Computed values

r2SCAN+rVV10 predicts that a single Sb atom adsorbed on W(110) has a closest W separation at the energetically most favourable adsorption site of 2.71 angstrom, a vertical distance above the outermost atom of the clean surface, at the minimum-energy site of 2.15 angstrom, a Bader charge at the lowest-energy site of -0.35 e and a magnitude of the adatom's Hirshfeld magnetic moment (spin only) at the lowest-energy site of 0.00 μ_B.

r2SCAN on r2SCAN+rVV10 geometries gives the reaction Hf-N + H2 → Hf-H + H-N of one molecule with one Hf-N bond in vitreous Hf2Si2O5N2 (single bond of length 2.05 Å chosen for a low saddle-point energy, nearest neighbours 4 O and 1 N for the attacked Hf, 1 Si and 2 Hf for the leaving N, angles to the bond at the latter 99° and 122°) (remark: the same calculation in r2SCAN+rVV10 missed its lab check on reaction energies; a learned potential made the glass; other bonds change too; the search is unsure in glasses with a metal; the attacked bond doesn't fully break) a Δ_rE relative to the infinitely separated molecule and glass, negative if exoergic of 0.14 eV.

r2SCAN predicts that a freestanding 0.74-nm-thick (100)-oriented thin film of dinickel silicide (Pnma, No. 62) ([010] transport at 300 K, 18-atomic-layer slab with two Ni-terminated surfaces, each cleaved 0.63 Å above the underlying Ni layer, from projections onto atom-centered spheres) has a proportion of the total ballistic conductance G_bal in atomic plane 7 from the top (a plane of nickel) of 10.8 %, a proportion of the total ballistic conductance G_bal in atomic plane 8 from the top (a plane of nickel) of 5.5 % and a proportion of the total ballistic conductance G_bal in atomic plane 9 from the top (a plane of silicon) of 0.9 %.

HSE06 (relaxed in HSE06) gives interstitial oxygen in amorphous gallium zinc oxide (Ga:Zn = 1:1) (at a site where it rests at charge 0 as a peroxide ion, with O bonded to Zn at 1.96 Å, Zn at 2.07 Å, and O bonded to Zn at 2.03 Å, Zn at 2.16 Å, Zn at 2.19 Å, Zn at 2.42 Å) (remark: a learned potential made the glass; not checked against measurements, and a related check on crystals missed; one site in one model; may include the glass's own relaxation; a lower form of another sort isn't counted) an acceptor level (0/-) below E_c of 1.20 eV, a double acceptor level (-/2-) below E_c of 2.00 eV, an acceptor level (0/-) above E_v of 1.60 eV and a double acceptor level (-/2-) above E_v of 0.79 eV.

r2SCAN with semicore states gives an O atom (bonded to 3 Ga at 1.84 to 2.13 Å) in amorphous In-Ga oxide (In:Ga = 2:1) (defect-free, quenched sample 3) (remark: such values missed their lab check; a learned potential made the glass) a ¹⁷O QCC (C_Q) of 4.98 MHz.

HSE06 on r2SCAN geometries predicts that gallium(III) antimonide (F-43m, No. 216) ([210] tensile deformation with full transverse and shear relaxation) (remark: on a coarse k-mesh that may miss the band edges) has an energy gap E_g at the strain of maximum r2SCAN stress of 0.00 eV.

PBEsol ΔSCF on r2SCAN geometries gives the complex formed by substitutional antimony and substitutional silicon in diamond-cubic germanium (Fd-3m, No. 227) (at the measured lattice, charge +1, atom: Ge with 3 Ge at 2.44 to 2.45 Å and 1 Sb at 2.63 Å, 2.6 Å from the defect) (remark: such values missed their lab check; one k-point can split like atoms by about 0.3 eV) an E_B(Ge 2p) − E_B(Ge 2p, perfect crystal) of 0.40 eV.

HSE06 (relaxed in HSE06) + transition-state theory with r2SCAN prefactors gives vacant O site in amorphous In–Ga–Zn oxide (In:Ga:Zn = 10:1:1) (remark: a learned potential made the glass; not checked against measurements) a sample-to-sample σ of the diffusion activation energy E_a(D), charge +2, temperature range 100–400 °C of 0.25 eV.

BEEF-vdW on rescaled rev-vdW-DF2 geometries predicts that subsurface interstitial O under the Co/Si-terminated CoSi(100) surface (the most weakly bound atom of an adsorbed layer of 10.3 O atoms/nm² (8 per cell), with the others left on the surface, most stable site up to 2.15 Å deep) (remark: the same calculation in rev-vdW-DF2 missed its lab check on pure metals; reference state: metastable, as a structure with a displaced host atom lies lower) has a relative energy vs. surface O of 1.26 eV.

transition-state theory with Eckart tunneling on PBE0-D3(BJ)//ωB97X-D3(BJ) predicts that the reaction TaI5(g) + SiHCl3(g) → Ta(SiCl3)I4(g) + HI(g) (remark: not checked against measurements) has a log10 of the high-pressure-limit rate constant (cm³ molecule⁻¹ s⁻¹) at 100 °C of -29.5, a log10 of the high-pressure-limit rate constant (cm³ molecule⁻¹ s⁻¹) at 200 °C of -26.6, a log10 of the high-pressure-limit rate constant (cm³ molecule⁻¹ s⁻¹) at 300 °C of -24.8 and a log10 of the high-pressure-limit rate constant (cm³ molecule⁻¹ s⁻¹) at 400 °C of -23.4.

RPBE//rev-vdW-DF2 gives IrCl3 adsorbed on Ir(111) already carrying 7.8 CO adsorbates per square nanometre (A = 1.03 nm²) (remark: the same calculation in rev-vdW-DF2 missed its lab check on clean surfaces; the layer rearranges into a higher form than its reference, and a lower one may exist) an adsorption energy (negative values indicate binding) of -0.78 eV.

HISS + one-dimensional multiphonon theory with HSE06 coupling gives a gold-on-titanium substitution in rutile titanium(IV) oxide (P42/mnm, No. 136) (spin moment 1 μB at q = 0, 0 μB at q = -1, metastable structure at q = 0 and -1) (remark: one charge is never the lowest (negative U); depends on the cell's size; a lower state was found; from an extrapolated curve; depends on where the coupling is taken; such values missed their lab check badly, and real capture can be far faster) a direct NMP electron capture cross section, 300 K, charge state 0 of 3.5e-18 cm².

LAK on r2SCAN geometries gives an O atom (bonded to 3 Ga at 1.86 to 1.96 Å) in amorphous In-Ga-Zn oxide (In:Ga:Zn = 1:4:1) (defect-free, quenched sample 5) (remark: such values missed their lab check; a learned potential made the glass) a ¹⁷O QCC (C_Q) of 5.80 MHz.

r2SCAN+rVV10 predicts that tetragonal P4mm BaTiO3 (001) grown on a SrO-terminated SrRuO3(001) bottom electrode and capped with a Pd(001) top electrode, in short circuit (17-cation-plane film with TiO2 terminations, cubic-perovskite SrRuO3 and fcc Pd matched to the film in-plane lattice, sharp interfaces, single domain, P pointing toward the bottom interface, planes counted from the top) (remark: not checked against measurements) has an electronic density of states D(E_F) in cation layer 1 of 0.10 per eV per cation, an electronic density of states D(E_F) in cation layer 2 of 0.011 per eV per cation, an electronic density of states D(E_F) in cation layer 3 of 0.0072 per eV per cation, an electronic density of states D(E_F) in cation layer 4 of 0.00025 per eV per cation, an electronic density of states D(E_F) in cation layer 5 of 0.00034 per eV per cation and an electronic density of states D(E_F) in cation layer 6 of 5.6e-06 per eV per cation.

binary-encounter-Bethe (BEB) theory on G0W0 levels//ωB97X-D3(BJ) gives gaseous SiOF (name: fluorooxosilicon) (remark: not checked against measurements) a σ_ion (total, electron impact, 100 eV) of 5.51 Å², a σ_ion (total, electron impact, 200 eV) of 4.69 Å², a σ_ion (total, electron impact, 500 eV) of 2.92 Å² and a σ_ion (total, electron impact, 1000 eV) of 1.81 Å².

r2SCAN+rVV10 predicts that interstitial O near the interface of amorphous SiO2 on monolayer MoS2 (7.8 Å into the amorphous SiO2 from interface 2, bonded to 1 O + 1 Si at charge 0, bonded to 2 Si at charge -2) (remark: one site in one model; the same calculation in HSE06 missed its lab check) has a U_eff (q = -1) of -0.04 eV.

PBEsol gives the band of the symmetric N-C stretch of CH3 bonded to N (2 modes per cell) at the reacting site after the step O-H* + Mo(NMe2)4 → O-Mo(NMe2)3* + HNMe2 on α-cristobalite SiO2(101) with 4.9 single silanols per nm² (1.6 nm² cell) (remark: not checked against measurements; the product may have lower forms) an IR intensity per cell with the field normal to the surface of 4.1 km/mol.

r2SCAN+rVV10 gives the band of the symmetric Ru-N stretch of NH2 bonded to two Ru (one mode per cell) at the reacting site before the step NH2* → NH* + H* (earlier: NH2 is adsorbed alone) on Ru(0001) (clean) (simulation cell of 1.0 nm²) a d_avg of the bonds involved in the stretching mode of 2.110 angstrom and a Cartesian spring constant between the bonded atoms along the internuclear axis of 7.0 eV/Å².

HSE06 on r2SCAN geometries gives an In atom (bonded to 6 O; 3.69 Å from the defect) at an O vacancy (charge 0; the missing O was bonded to 2 In, 1 Ga and 1 Zn; nearest metals In at 1.7 Å, Ga at 1.8 Å, Zn at 2.2 Å, In at 2.4 Å and In at 3.4 Å) in In-Ga-Zn oxide (amorphous, 3:2:1 metal atomic ratio) (remark: such values missed their lab check, which had only other elements; a learned potential made the glass) an indium-115 quadrupolar coupling C_Q of 278 MHz.

PBEsol gives interstitial Zn in rhombohedral LaAlO3 (R-3c) (in the lowest form on its migration path) (remark: rough, as the host's stress is far from linear; not checked against measurements) a lowest principal elastic dipole moment at charge +2 and E_F = E_v (positive sign: defect expands the lattice) of 14.2 eV, an intermediate principal component of the defect elastic dipole in charge state +2, Fermi energy at the valence-band maximum, positive for a defect that expands the host of 18.2 eV and a most positive principal value of the elastic dipole tensor for charge state +2, Fermi level pinned at the VBM (positive for an expansive defect) of 33.3 eV.

HSE06 predicts that the complex formed by a beryllium-on-aluminum substitution and an aluminum-site vacancy in 2H-aluminium nitride (total magnetization (μB): 0 for q = -2, 1 for q = -3) (remark: the spin is unsure; may be a broken-symmetry spin state; the pair isn't bound at some charges; the carrier's state changes on the way, so the curve is extrapolated; such barriers missed their lab check, and real ones can be far lower) has a ΔE_b for e⁻ capture (Marcus), initial charge state -2 of 1.35 eV.

r2SCAN+rVV10 predicts that polar orthorhombic (Pca21) Hf0.5Zr0.5O2 with Sr on 3.12% of the cation sites and compensating vacancies on 1.56% of the O sites (clamped to the polar phase's (111) plane at 0% biaxial strain, in its own lowest orientation, one quasi-random Zr16Hf15SrO63 cell) (remark: not checked against measurements) has a computed energy band gap (counting any defect levels) of 4.05 eV.

optB88-vdW//rev-vdW-DF2 gives the Al(CH3)2* + CuCl* → Al(CH3)2Cl* + Cu* reaction on the θ phase of CuAl2, (101) surface, Al/Cu-terminated (remark: this method puts whole depositions too far uphill) a reaction energy E_rxn, non-interacting separate adsorbates of -0.30 eV.

r2SCAN+rVV10 predicts that the reaction Si-Si + H2S → Si-SH + H-Si of one molecule with one Si-Si bond in a-SiC:H (42 at.% H, Si40C44H60) (at a single typical bond 2.31 Å long, where the attacked atom has 1 Si–H, 2 Si–C and 1 Si–Si bonds and the leaving atom has 2 Si–C and 2 Si–Si, its back-bonds at 103°, 113° and 114° to the reacting bond) (remark: this method missed its lab check on reaction energies; the glass is a bond-switching model) has a Gibbs free energy of reaction at 25 °C with each gas at 1 bar of 1.64 eV, a Gibbs free energy of reaction at 400 °C with each gas at 1 bar of 2.29 eV and a Gibbs free energy of reaction at 900 °C with each gas at 1 bar of 3.10 eV.

optB86b-vdW on r2SCAN geometries predicts that Nb migration by the vacancy mechanism in ScAl (Pm-3m) (on Sc's site, paired with a vacancy of Sc) (remark: the same calculation in r2SCAN missed its lab check; the whole cell distorts, so it may depend on the cell's size) has an activation energy for diffusion with a frozen-in vacancy concentration of 1.50 eV.

HSE06+D3(BJ)//r2SCAN+rVV10 gives a single Nb adatom on β-Si3N4(10-10) with 4.5 NH2 and 4.5 NH per nm² (unreacted on the surface) (remark: the same calculation in r2SCAN+rVV10 missed its lab check; rests on an intact structure that is metastable against reacting with the surface) an energy released on adsorbing a free atom from vacuum (positive if exothermic) of 1.81 eV.

PBE0-D3(BJ) on r2SCAN+rVV10 geometries gives the reaction Si-O + NH3 → Si-NH2 + H-O of one molecule with one Si-O bond in vitreous HfSiO4 (attack on Si in one SiO4 unit, breaking a representative 1.59 Å bond to the O that bridges 1 Si and 1 Hf at 157°) (remark: a learned potential made the glass; the attacked bond doesn't fully break; a higher saddle may lie on the way) a computed E_LUMO − E_HOMO at Γ for the TS cell of 5.29 eV.

HSE06 predicts that B on Mg's site next to Ga on Mg's site in MgO (Fm-3m) (charge +1, spin 1/2, about Cs symmetry, nucleus: Ga with 6 O at 1.96 to 2.13 Å, part of the defect, 3.47 Å from the atom with the most spin) (remark: this charge is never the stable one; the isotropic part lacks core polarization) has an isotropic hyperfine parameter a(⁶⁹Ga) of 4.91 MHz and a b(⁶⁹Ga) (axial hf term, A∥ = a + 2b) of 0.25 MHz.

RPBE//rev-vdW-DF2 predicts that RuCl2(CO)3 on Al-terminated RuAl(100) with 1.9 preadsorbed CH3CH(CH2)CH3 per nm² (A = 1.07 nm²) (remark: the same calculation in rev-vdW-DF2 missed its lab check on clean surfaces; it may split as it lands; an adsorbed state may be short-lived) has a weakening of adsorption relative to the clean surface (positive if weaker) of 0.49 eV.

r2SCAN+rVV10 with HSE06 band edges predicts that a rhodium-on-arsenic substitution in monoclinic diarsenic triselenide (4e site, 3 × Se at avg. 2.42 Å, most favorable growth limit for this defect, Δμ(Rh) = -1.73 eV, Δμ(As) = -0.34 eV vs. the elements) (remark: not checked against measurements) has a formation energy E_f of the defect with charge +2 for a Fermi level at the top of the valence band of 1.75 eV, a formation energy E_f of the defect with charge 0 for a Fermi level at the top of the valence band of 1.89 eV, a formation energy E_f of the defect with charge -1 for a Fermi level at the top of the valence band of 3.32 eV, a formation energy E_f of the defect with charge -2 for a Fermi level at the top of the valence band of 5.11 eV, a formation energy E_f of the defect with charge -3 for a Fermi level at the top of the valence band of 6.89 eV and a formation energy with the Fermi level at midgap of 1.89 eV.

r2SCAN ΔSCF on r2SCAN+rVV10 geometries predicts that a surface Al atom (bonded to 5 Al, and to O and C of the adsorbate; 0.4 Å above the adsorbate-free surface's top heavy atom) beside reacted Mo(CO)6 (split into C6MoO5 (on Al) and O (on Al)) on Al(111) (clean surface) (coverage 0.91 × 10¹⁴ cm⁻²) (remark: its lab check passed, but had no case like this; other products may be lower) has an Al 2p3/2 core-level binding energy relative to E_F (calibrated against one experimental peak) of 72.87 eV, a ΔBE(Al 2p3/2) vs. the substrate peak of 0.22 eV, a ΔBE_initial(Al 2p3/2) vs. substrate peak of -0.14 eV and an Al 2p3/2 core-level shift from the substrate line (final-state part only) of 0.36 eV.

r2SCAN-D4//ωB97X-D3(BJ) gives the gas-phase ion-pair formation e⁻ + CoCp(CO)(SMe2) → Co(CO)(SMe2)⁺ + Cp⁻ + e⁻ (remark: not checked against measurements; a ground state's spin is unsure) a thermodynamic threshold energy at 0 K of 7.83 eV.